With HSE06, we obtain for trigonal Lu5YO9 (P31m) a theoretical band-gap energy of 5.58 eV.
With HSE06, we obtain for trigonal Sn2ZnSSe2 (P3m1) a theoretical Eg^dir of 1.106 eV.